With DFT (r2SCAN), we obtain for Sn substituting for W at the (114)[1-10] symmetric tilt grain boundary in C11b WSi2 (substituting for W 2.5 Å from the boundary plane, one solute atom per 0.82 nm²) (remark: not checked against measurements) a solute segregation energy, referenced to a substitutional site in bulk WSi₂ (negative values favour segregation) of -1.69 eV.